First-principles data

At the r2SCAN+U level, FeLiGeO₄ in Pnma shows a heat of formation of -1.95 eV atom⁻¹.
According to r2SCAN+rVV10, PbSr₇S₈ in Fm3̄m has a heat of formation of -2.26 eV atom⁻¹.